Calculated properties

Compound	Space group	Theory	Mean Bader charge (Nd) [e]	Mean Bader charge (H) [e]	Mean Bader charge (S) [e]	Mean Bader charge (O) [e]
Nd(S2O7)(HSO4)	P2_1/c	DFT (r2SCAN)	2.45	0.68	4.06	-1.39